First-principles data

prereaction complex for gas-phase formation of Pt(CH3CH2O)Cl(CO)2 and HCl from PtCl2(CO)2 and CH3CH2OH by protonolysis, singlet state by ωB97X-D3(BJ) → entropy at 298 K and 1 bar relative to the separated reactants -145.3 J/(mol K), total Hirshfeld charge on the first reactant's atoms 0.02 e
rutile stannic oxide (P42/mnm, no. 136), substitutional Ni on the Sn site (Ni_Sn), charge +1, spin 1/2, about C2v symmetry, nucleus: Sn with 6 O at 2.05 to 2.11 Å, 4.13 Å from the atom with the most spin, mean of 4 alike by HSE → net spin on the atom (in its Voronoi cell) 0.000 electrons
monolayer SnSSe on monolayer PtSe2, Se-Sn-S from the bottom, in AbC BcA stacking, site order bottom to top, uppercase = anion, coherently strained layers by rev-vdW-DF2 with spin-orbit coupling (remark: not checked against measurements) → calculated band gap 0.3 eV
(La, Sc) co-substituted perovskite BaTiO3 (4 La on Ba sites and 4 Sc on Ti sites per 8 formula units), single special quasirandom structure, zero stress, SG Cc, pseudocubic a ≤ b ≤ c, monodomain, 0 K, clamped by r2SCAN+rVV10 with PBEsol's Born charges and ε∞ (remark: this method missed its lab check; the cell is polar, so this may be a frozen ferroelectric's response) → lowest principal static permittivity 44.5, middle principal static permittivity 50.0, highest principal static permittivity 53.6
gas-phase ion-pair formation e⁻ + Si(OMe)3(dmp) → Si(OMe)3⁻ + dmp⁺ (rearranged) + e⁻, dmp: 3-dimethylaminopropyl by r2SCAN-D4//ωB97X-D3(BJ) (remark: not checked against measurements) → thermochemical threshold energy at 0 K 7.56 eV
BCl3 adsorbed on AlN(10-10) with one NH2 on each top Al and one H on each top N, molecularly adsorbed at 1.08 per nm² by r2SCAN+rVV10 → shortest bond from adsorbate B to surface N 1.58 Å, shortest hydrogen bond (N-H···Cl, from the surface's H to the acceptor) 2.33 Å, largest change in B-Cl bond length on adsorption 0.132 Å
Pt(111) (clean surface), surface Pt atom (bonded to 2 H and 9 Pt; 0.1 Å above the adsorbate-free surface's top heavy atom) beside the adsorbed product of the step H2 → H* + H* (H2 dissociates at a bond to H), 0.94 nm⁻² coverage by RPBE ΔSCF on r2SCAN+rVV10 geometries (remark: the program warned about the relaxation's electronic state; the product may have lower forms) → core-level Pt 4f7/2 binding energy (from the Fermi level, calibrated to one measured line) 70.96 eV, core-level Pt 4f7/2 binding-energy shift (relative to the substrate's own line) -0.10 eV
single indium vacancy near the interface of fully strained In0.5Ga0.5As on (001)-oriented InP, d = 2.2 Å from interface 1 into In0.5Ga0.5As, NN: 4 As by r²SCAN (remark: one site in one model; one charge is only metastable; the defect moves or rebonds away from this site; not converged with the cell's size; a broken-symmetry spin state; the same calculation in HSE06 missed its lab check) → transition level above valence band of In0.5Ga0.5As (0/-1) 0.22 eV
Ta(CH3O)3 adsorbed on Al-terminated Al3Ta(110) precovered with 10.8 O per nm², 1.4 nm² cell by optB88-vdW//rev-vdW-DF2 (remark: the same calculation in rev-vdW-DF2 missed its lab check on clean surfaces; the surface itself rearranges; the layer rearranges into a lower form than its reference) → formation energy (against Ta(s), CH4(g), H2O(g) and H2(g)) -2.32 eV, change in adsorption energy from the clean surface (positive if weaker) -1.60 eV
amorphous In-Ga-Zn oxide (In:Ga:Zn = 5:1:6), In atom (neighbours O at 2.05, 2.11, 2.12, 2.22 and 2.26 Å; nearest metal Zn at 3.01 Å; 2.66 Å from the defect) at interstitial H (charge +1; as a hydroxyl; nearest metals Ga at 2.6 Å, In at 2.7 Å, In at 2.8 Å, In at 2.9 Å and Zn at 3.3 Å) by HSE06 ΔSCF on r2SCAN geometries (remark: not checked against measurements; a learned potential made the glass; without the cell's charged background, about 0.2 eV higher per unit of positive charge) → core-level In 3d binding-energy shift (relative to its element's mean in the defect-free film) 0.53 eV
amorphous Na2Si2O5, reaction Si-O + HF → Si-F + H-O of one molecule with one Si-O bond, at one 1.57 Å bond picked for a low transition state, with the attacked Si bonded to 4 O, and the leaving O to 1 Si and 3 Na at angles of 94°, 99° and 127° to the bond by PBE0-D3(BJ) on r2SCAN+rVV10 geometries (remark: the same calculation in r2SCAN+rVV10 missed its lab check on reaction energies; a learned potential made the glass; other bonds change too; the search is unsure in glasses with a metal; the attacked bond doesn't fully break) → reaction energy (from the free gas and the empty glass, negative if favourable) -1.08 eV
otherwise H-saturated Ge(001)(2×1), reaction B2H6(g) → BH3* + BH3(g) (dissociative adsorption; one BH3 stays on the Ga atom) at the two atoms of one dimer (bare Ge and bare Ga), 2.56 nm² surface cell by r2SCAN+rVV10 → length of the new B-Ga bond in the product 2.31 Å
amorphous In-Zn oxide (In:Zn = 1:1), H atom (neighbours Zn at 1.83 Å (which has 4 O), In at 1.95 Å (5 O), In at 2.00 Å (5 O); nearest O at 2.36 and 2.37 Å) at an O vacancy with one H 4.6 Å away (charge -1; as H on metal; the missing O was bonded to 3 In and 1 Zn; the metals nearest to the vacant site are In at 1.7 Å, In at 2.3 Å, In at 2.5 Å, In at 2.5 Å and Zn at 3.5 Å) by LAK on r2SCAN geometries (remark: such values missed their lab check, which had only other elements; a learned potential made the glass; it may ionize in a larger cell; metals trap two of the electrons, and in HSE06 such forms are almost never as stable as charge +1) → quadrupole coupling C_Q of ²H -0.041 MHz, field-gradient asymmetry η 0.66
amorphous TeO2, reaction Te-O + NH3 → Te-NH2 + H-O of one molecule with one Te-O bond, at one 1.84 Å bond picked for a low transition state, with the attacked Te bonded to 4 O, and the leaving O to 1 Te by r2SCAN+rVV10 (remark: not checked against measurements; a learned potential made the glass) → energy of the molecule beside the bond before it reacts (relative to the free gas and the empty glass) 0.14 eV
hafnium (P63/mmc, no. 194), Cl at a vacancy trap site, chlorine uptake from HCl with H2 evolution, at a site bordered by 5 Hf, counting the cost of creating the vacancy by PBEsol on rescaled r2SCAN geometries (remark: not checked against measurements) → solution energy (without zero-point energy) 1.49 eV, solution energy (with zero-point energy from r2SCAN) 1.49 eV
a CuInP2S6-type monolayer of CuSbP2Se6, in a form that is antipolar, with alternate rows of cells reversed, on the polar form's lattice by LDA (remark: not checked against measurements) → energy relative to the polar form -105.30 meV per 10-atom cell
gaseous CoH(cod)⁻, doublet, anion of: (1,5-cyclooctadiene)hydridocobalt by ωB97X-D3(BJ) → Co-H distance (center to ligand) 1.680 Å, shortest Co-C distance (center to ligand) 2.013 Å, longest Co-C distance (center to ligand) 2.044 Å, H-Co-cod angle 148 degrees
Zn4SeS3 (P-43m, no. 215), Ag in an interstitial position (Ag_i), alloy with ordered site occupancies, growth conditions best suited to forming the defect, μ_Ag − μ_Ag(elemental) = 0 eV by r2SCAN with HSE06 band edges (remark: a lower state may be missing; the defect may not keep this charge in a larger cell; not checked against measurements) → formation energy with Fermi level at valence band top (charge +2) 1.23 eV
amorphous ternary oxide containing indium and gallium in a mole ratio of 1 to 1, O atom (bonded to 2 In and 2 Ga; 2.81 Å from the defect) at an O vacancy holding one H (charge -1; as H on metal; the missing O was bonded to 2 In and 1 Ga; nearest metals Ga at 1.5 Å, In at 1.8 Å, In at 2.3 Å, Ga at 3.0 Å and Ga at 3.3 Å) by LAK on r2SCAN geometries (remark: such values missed their lab check; a learned potential made the glass; it may ionize in a larger cell; metals trap two of the electrons, and in HSE06 such forms are almost never as stable as charge +1) → quadrupole coupling C_Q of ¹⁷O 3.94 MHz
amorphous In2O3, O atom (neighbours In at 2.08 Å (which has 5 O), In at 2.18 Å (5 O), In at 2.19 Å (5 O), In at 2.27 Å (5 O); 2.58 Å from the defect) at an O vacancy holding one H (charge +1; as H on metal; the missing O was bonded to 4 In; nearest metals In at 1.9 Å, In at 2.2 Å, In at 2.2 Å, In at 2.7 Å and In at 3.4 Å) by LAK ΔSCF on r2SCAN geometries (remark: not checked against measurements; a learned potential made the glass; without the cell's charged background, about 0.2 eV higher per unit of positive charge) → core-level O 1s binding-energy shift (relative to its element's mean in the defect-free film) 0.75 eV
β-PbF2 (111) surface, reaction Pb* + 2 F* + 2 SiH4(g) → Pb vacancy + PbH2(g) + 2 SiH3F(g) at a top Pb atom (originally bonded to 7 F), 1.35 nm² surface cell by RPBE//r2SCAN+rVV10 (remark: r2SCAN+rVV10 missed its lab check on which materials etch; may include a rearrangement of the surface; the vacancy's form may be peculiar to r2SCAN+rVV10) → overall reaction energy per atom removed 3.08 eV
Al8SbAs7 (F-43m), Zn on Al's site, an ordered alloy, on the 16e site with 3 As + 1 Sb neighbours at a mean 2.49 Å by HSE (remark: may be too deep; not checked against measurements) → transition level above valence band (0/-1) 0.41 eV, transition level below conduction band (0/-1) 1.26 eV
Ir self-diffusion along the Σ11 (113)[1-10] symmetric tilt grain boundary in fcc Ir by r²SCAN (remark: this method missed its lab check) → activation energy including any defect formation (along [1-10]) 2.58 eV, activation energy including any defect formation (along [33-2]) 3.81 eV, activation energy in the easiest direction minus the bulk's -1.75 eV
one zirconium atom incorporated on the iridium sublattice of IrSi at 0.8 Å below the silicon-terminated (011) face, lattice constants ordered b < a < c by RPBE on rescaled rev-vdW-DF2 geometries (remark: the same calculation in rev-vdW-DF2 missed its lab check on pure metals; reference state: a whole plane shifted sideways, so it may depend on the slab's size) → segregation energy (from the like site 3.5 Å deep, negative if this site is favored) 0.04 eV
adsorbed SiCl2N(CH3)2 splitting into adsorbed N(CH3)2 and SiCl2 on tetragonal MoSi2(110) with Mo/Si termination by harmonic transition-state theory on rev-vdW-DF2 (remark: this method missed its lab check on barriers) → log10 of the forward rate constant in s⁻¹ (200 °C) 3.4, log10 of the forward rate constant in s⁻¹ (300 °C) 5.1, log10 of the forward rate constant in s⁻¹ (400 °C) 6.3, log10 of the backward rate constant in s⁻¹ (300 °C, per site at unit coverages) 6.4
silicon, substitutional Zn (Zn_Si), chemical potentials referenced to the elemental phases by rev-vdW-DF2 with HSE06 band edges (remark: not checked against measurements) → formation energy with Fermi level in mid gap 2.01 eV, most stable charge with Fermi level in mid gap -2 e
gaseous Rh(CH3CH(CH3)O)(cod), cod: 1,5-cyclooctadiene by ωB97X-D3(BJ) → dipole moment 2.11 D
(101) face of α-cristobalite (SiO2) bearing 4.9 single silanols (≡Si–OH) per square nanometre, reaction Si-O-H* + InMe3 → Si-O-InMe2* + CH4 (next cycle's ligand exchange; following O-H* + SiCl4 → O-SiCl3* + HCl and then O-SiCl3* + H2O → O-SiCl2(OH)* + HCl and then O-SiCl2(OH)* + H2O → O-SiCl(OH)2* + HCl and then O-SiCl(OH)2* + H2O → O-Si(OH)3* + HCl; the grafted Si is bonded to one O of the surface), 1.63 nm² supercell by r2SCAN+rVV10 → highest occupied level of the slab (after the step, with any gaseous product gone, relative to vacuum) -6.76 eV, lowest unoccupied level of the slab (after the step, with any gaseous product gone, relative to vacuum) -1.71 eV, change in the cell's outward dipole (after the step, with any gaseous product gone, from the surface before the step) -0.19 e Å
amorphous In-Ga-Zn-O (In:Ga:Zn = 2:1:3), O atom (bonded to 1 In, 1 Ga and 1 Zn at 1.82 to 2.10 Å), quenched structure 7, no defects by r2SCAN with semicore states (remark: such values missed their lab check; a learned potential made the glass) → quadrupole coupling C_Q of ¹⁷O 4.97 MHz
titanium monosilicide (Pnma, no. 62), substitutional Re on the Ti site (Re_Ti), rich limits from the elemental reference phases or the onset of spontaneous vacancy formation, neglecting secondary compound phases by r²SCAN (remark: not checked against measurements) → solution energy (Ti-rich, Re from bulk Re) 1.80 eV, solution energy (Si-rich, Re from bulk Re) 0.19 eV
molybdenite (molybdenum disulphide) (P63/mmc, no. 194), O–O complex (O_S–O_S), 2H polytype, at the measured lattice, charge 0, D3h symmetry, local vibrational mode: the 2nd highest of 4, shared by the defect's O and O by RPBE → harmonic wavenumber 512 cm-1
Al-for-Ge substitution in suspended single-layer GeS with puckered (phosphorene-like) structure by HSE (remark: such values missed their lab check) → transition level above valence band (+1/0) 1.00 eV, transition level below conduction band (+1/0) 1.46 eV, transition level relative to the vacuum level (+1/0) -4.59 eV, transition level above valence band (0/-1) 1.74 eV, transition level below conduction band (0/-1) 0.71 eV, transition level relative to the vacuum level (0/-1) -3.85 eV